Formula	Case	Theory	Remark	net Pt growth per cycle at 100 °C [atoms/nm²]	net Pt growth per cycle at 200 °C [atoms/nm²]	net Pt growth per cycle at 300 °C [atoms/nm²]	net Pt growth per cycle at 400 °C [atoms/nm²]
thermal ALD of Pt on Pt(111) from Pt(CH3)3Cp, then O3, then H2	doses: 10 Pa for 2 s then 100 Pa for 10 s then 100 Pa for 10 s, with 5 s purges	a mean-field microkinetic model on rev-vdW-DF2 (worse than guessing on published processes)	this model missed its lab check; the precursor already loosens a ligand as it lands; the model has no sink for the precursor's carbon, so any that stays limits growth; self-limited growth	1.5	1.7	2.1	2.0